Calculated properties

crystal, space group, case, theory, remark, formation energy [eV]
CuCoCr4S8, F-43m, "neutral Cr vacancy, 28-atom cell, from the pure elements", HSE06 hybrid DFT, doubtful: it includes the strain energy of another functional's geometry, 5.7
Hf9In2Al, P4/mmm, "H_i⁰ center, 24-site supercell, all Δμ = 0 relative to the elemental phases", AM05, doubtful: it includes the strain energy of another functional's geometry, -0.7
In3GaP2As2, P-4m2, "neutral Ga-on-As antisite (site 3 of 3), 32-atom cell, from the pure elements", DFT (PBEsol), -, 1.7
NaRhSe2, R-3m, "Rh_Se⁰ center, 28-site supercell, all Δμ = 0 relative to the elemental phases", DFT (PBEsol), -, 3.3
Nb5Mo5Si6, P1, "neutral Si vacancy (site 4 of 5), 32-atom cell, from the pure elements", r2SCAN+SOC, doubtful: it includes the strain energy of another functional's geometry, 3.7
La5Pb3Se, P63/mcm, "Xe_i⁰ center, 36-site supercell, all Δμ = 0 relative to the elemental phases", HSE06 hybrid DFT, doubtful: it includes the strain energy of another functional's geometry, 4.6
SrAuSi, P3m1, "V_Si⁰ center, 54-site supercell, all Δμ = 0 relative to the elemental phases", optB88-vdW, doubtful: it includes the strain energy of another functional's geometry, 1.0
ordered Sn0.4375Ge0.5625, P3m1, "V_Sn⁰ center (site 7 of 7), 48-atom supercell, Ge-rich conditions", r2SCAN meta-GGA, doubtful, 2.1
calcium titanium trioxide (CaTiO3), Imma, "V_Ti⁰ center, 40-site supercell, all Δμ = 0 relative to the elemental phases", r2SCAN meta-GGA, -, 16.5
ScHfN, P3m1, "Hf_Sc⁰ center, 27-site supercell, all Δμ = 0 relative to the elemental phases", HSE06 hybrid DFT, doubtful: it includes the strain energy of another functional's geometry, 0.1
Zr3TiSeTe7, P3m1, "neutral Zr vacancy (site 3 of 3), 36-atom cell, from the pure elements", PET-OMat-S (machine-learned potential), doubtful: it includes the strain energy of another functional's geometry, 4.5
ThNAt, P4/nmm, "neutral H interstitial, 24-atom cell, from the pure elements", r2SCAN+D3(BJ), -, 2.0
Ca2TiIr3, P63/mmc, "V_Ti⁰ center, 36-site supercell, all Δμ = 0 relative to the elemental phases", r2SCAN meta-GGA, -, 3.3
ZrNb2N3, R32, "V_Zr⁰ center, 48-site supercell, all Δμ = 0 relative to the elemental phases", r2SCAN+D3(BJ)-ATM+SOC, doubtful: it includes the strain energy of another functional's geometry, 3.0
MgMo4Ir5, P4/mmm, "V_Ir⁰ center (site 3 of 3), 40-site supercell, all Δμ = 0 relative to the elemental phases", r2SCAN meta-GGA, doubtful, 3.4
MoNi8, I4/mmm, "Mo_Ni⁰ center (next to 2 Mo and 10 Ni), 27-atom supercell, Mo-rich conditions", MACE-MPA-0 (machine-learned potential), -, 0.5
ordered CdS0.25Se0.75, C2/m, "V_Se⁰ center (site 1 of 2), 32-site supercell, all Δμ = 0 relative to the elemental phases", r2SCAN meta-GGA, -, 2.3
cubic K2LiAlH6, -, "V_K⁰ center, 40-site supercell, all Δμ = 0 relative to the elemental phases", r2SCAN meta-GGA, -, 3.6
ordered W0.5Mo1.5N, P-4m2, "Mo_W⁰ center, 24-site supercell, all Δμ = 0 relative to the elemental phases", MACE-MPA-0 (machine-learned potential), -, -0.3
ordered Hg0.375Zn0.625S, Pm, "Hg_Zn⁰ center (site 2 of 5), 32-site supercell, all Δμ = 0 relative to the elemental phases", MACE-MPA-0+D3(BJ) (machine-learned potential), -, 1.3
Cs3MnCl5, I4/mcm, "V_Cl⁰ center (next to 6 Cs), 36-site supercell, all Δμ = 0 relative to the elemental phases", r2SCAN meta-GGA, -, 4.6
CaLa4Te5, I4/m, "N_i⁰ center, 30-site supercell, all Δμ = 0 relative to the elemental phases", DFT (PBEsol), -, -1.4
In5Ga2AsSb6, Cm, "V_Sb⁰ center (site 1 of 6), 42-site supercell, all Δμ = 0 relative to the elemental phases", r2SCAN+D3(BJ), doubtful, 2.3
RuGa2Al6, P31m, "Al_Ga⁰ center, 27-site supercell, all Δμ = 0 relative to the elemental phases", r2SCAN meta-GGA, -, 0.2